First-principles data

With r²SCAN+rVV10, we obtain for TiO2 (rutile phase, 8-f.u. supercell, 1 Ti replaced with Zr) ((110)-oriented film, in-plane lattice parameters fixed to those of RuO2, space group P1) (remark: not checked against measurements; functionals give different space groups; for one orientation of the dopants) an O weight at the valence band maximum (VBM) of 1, a titanium character of the conduction-band-edge states of 0.94 and an oxygen character of the conduction-band-edge states of 0.05.
With r²SCAN + a Boltzmann size-effect model, we obtain for Sc3MgRu2 (space group P4/mmm) ((111) top surface, current in that plane and perpendicular to [1-10], single crystal with fully diffuse surfaces) (remark: not checked against measurements; its bulk resistivity comes from a calculation that missed its lab check) an electrical resistivity at T = 295 K for a square cross-section interconnect line with 5 nm width of 24.3 micro-ohm cm, an electrical resistivity at T = 295 K for a square cross-section interconnect line with 10 nm width of 17.3 micro-ohm cm and an electrical resistivity at T = 295 K for a square cross-section interconnect line with 20 nm width of 13.8 micro-ohm cm.
Calculations on a Ru atom (bonded to 12 Ru at 2.64 to 2.71 Å; 4.2 Å into the electrode from the electrode's outer plane) in a stack of amorphous HfO2 between Ru(0001) electrodes with PBEsol ΔSCF on r²SCAN geometries (remark: atoms' shifts narrowly missed their lab check; one small model of the interface; the stack has a lower, rebuilt form) yield a Ru 3d binding energy relative to gas-phase RuO4 (solid referenced to the Fermi level, gas to the vacuum level) of -14.58 eV, a XPS binding-energy shift of Ru 3d referenced to the average line in the electrode's interior of 0.00 eV, a Ru 3d core-level shift in the initial-state approximation, referenced to the mean line inside the electrode of 0.00 eV and a final-state term of ΔEB(Ru 3d) relative to the mean EB in the electrode interior of 0.00 eV.
Calculations on hexagonal PtPb with HSE06 (remark: not checked against measurements) yield a Fermi surface area (both spin channels included) of 29.2 Å⁻², an average carrier speed at the Fermi level of 11.8 ×10⁵ m/s and a N(EF) of 0.354 states/(eV atom).
With r²SCAN+rVV10, we obtain for a C atom (in C6H10; bonded to 3 H and C; one of 2 alike) of reacted 3-hexyne (inserted into a surface Si-Si bond) on Si(100)-(2×1), with one OH and one H on each dimer, and every OH on the same side of the row (coverage 0.85 per nm²) (remark: other products may be lower) a r(C-H) of 1.09 angstrom, a C–C bond length of 1.53 angstrom and a z − z(top heavy atom of the adsorbate-free surface) of 2.0 angstrom.
With PBEsol on HSE06 geometries, we obtain for a vacancy of As next to a vacancy of Ga in zinc-blende GaAs (space group F-43m) (charge +1, spin 1/2, about Cs symmetry, nucleus: As with 4 Ga at 2.45 to 2.47 Å, 4.08 Å from the atom with the most spin, mean of 2 alike) (remark: sensitive to the k-mesh; the isotropic part lacks core polarization; in a test radical the isotropic part was over 25% off the all-electron value) a ⁷⁵As isotropic hyperfine coupling constant a_iso of 12.0 MHz and a b(⁷⁵As) (anisotropic hf term, A∥ = a + 2b) of 16.1 MHz.
With PBEsol, we obtain for the band of the bend of CH bonded to two C (the 4th highest in wavenumber of 7 such; 2 modes per cell) at the reacting site after the step O-H* + SiPh(OMe)3 → O-SiPh(OMe)2* + MeOH on α-cristobalite SiO2(101) surface with 4.9 single silanol groups per nm² (cell area 1.6 nm²) (remark: such values missed their lab check in r2SCAN+rVV10; the product may have lower forms) a mean harmonic wavenumber weighted by IR intensity of 978 1/cm.
With r²SCAN + T-matrix and Boltzmann transport, we obtain for H on C's site in C (space group Fd-3m) (charge +1, H relaxed off the site, no free-carrier scattering, 1e20 defects/cm³, 300 K, relaxation-time approximation) (remark: this method missed its lab check on dopants that give free carriers) a vibrational frequency below which modes carry 50% of the phonon heat flux of 5.8 THz and a MFP at the 50% point of the phonon thermal conductivity accumulation function of 1200 nm.
With rev-vdW-DF2//r²SCAN+rVV10, we obtain for the reaction O-H* + Hf(NEtMe)4 → O-Hf(NEtMe)3* + HNEtMe (Hf(NEtMe)4 = tetrakis(ethylmethylamido)hafnium) at a full inhibitor layer of bis(dimethylamino)dimethylsilane (bound by SiMe2(NMe2)2 + H* → SiC4H12N* + C2H7N; 1.7 per nm²), less one molecule per cell, on a-HfO2 with a surface OH coverage of 6.7 per nm² (1.19 nm² supercell) (remark: not checked against measurements; crowded by its periodic images; one patch of a glass that a learned potential made; other bonds change too) an activation energy from the adsorbed state of 0.21 eV.
Calculations on an anatase TiO2/SiO2 (001) superlattice (3 and 1 cation planes in turn, stress-free, space group C2, the ideal anatase cell's axes a ≤ b) with PBEsol on r²SCAN+rVV10 geometries (remark: not checked against measurements) yield an average titanium Born charge along a of 5.79 e, an average Z*bb(Ti) of 5.79 e, a mean cc component of the Born effective charge tensor of Ti of 4.77 e, an average silicon Born charge along a of 3.92 e, an average Z*bb(Si) of 3.92 e and a mean cc component of the Born effective charge tensor of Si of 4.41 e.
Calculations on an O atom (bonded to 3 In; 3.98 Å from the defect) at an O vacancy (charge 0; the missing O was bonded to 1 In, 1 Ga and 1 Zn; nearest metals Ga at 1.5 Å, In at 1.9 Å, Zn at 2.2 Å, Ga at 3.3 Å and Ga at 3.4 Å) in amorphous InGaZnO4 with a low mass density of 4.75 g cm⁻³ with LAK on r²SCAN geometries (remark: such values missed their lab check; a learned potential made the glass; the sign means little, as η is near 1) yield a ¹⁷O quadrupolar coupling constant C_Q of -3.27 MHz.
With r²SCAN+rVV10, we obtain for initially bare monoclinic ZrO2(-111), after adsorbing 10.5 HF per nm² (1.33 nm² cell) (remark: a rebuilt layer, which a real surface needn't reach) a ⟨q_Bader⟩ before modification, lifted surface Zr bonded to 5 added F of 2.65 e, a mean Bader charge after the modification, lifted surface Zr bonded to 5 F of the added atoms of 2.80 e, an average length on the unmodified surface of the back bonds to O that stay intact, for surface Zr later lifted and bonded to 5 added F of 2.281 angstrom and a mean d(Zr–O) of intact back bonds after modification (lifted surface Zr bearing 5 added F) of 2.140 angstrom.
Calculations on zinc-blende BP (space group No. 216) with HSE06 yield an isotropic on-site force constant of B of 21.0 eV/Å².
Calculations on the gas-phase dissociative ionization e⁻ + CoCl2(NMe3) → CoCl2⁺ + NMe3 + 2 e⁻ with r²SCAN-D4//ωB97X-D3(BJ) (remark: not checked against measurements) yield a thermodynamic threshold energy at 0 K of 11.29 eV.
With HSE06 on r²SCAN geometries, we obtain for an O atom (bonded to 1 In and 3 Zn; 2.71 Å from the defect) at interstitial H (charge +1; as a hydroxyl; nearest metals Zn at 2.5 Å, In at 2.7 Å, Zn at 2.7 Å, In at 2.8 Å and Zn at 2.8 Å) in amorphous In-Ga-Zn oxide (In:Ga:Zn = 3:1:1) (remark: such values missed their lab check; a learned potential made the glass) a ¹⁷O quadrupolar coupling constant C_Q of 2.14 MHz.
Calculations on one Mn atom on free-standing pristine monolayer InSe (at its deepest site) with r²SCAN+rVV10 yield an out-of-plane distance from the center plane of the sheet of 0.12 angstrom, a Mn Bader charge of 0.45 e, a Mn magnetic moment (Hirshfeld) of 3.29 μB, a total magnetic moment of 3 μB, a r_min(Mn–Se) of 2.33 angstrom and a r_min(Mn–In) of 2.73 angstrom.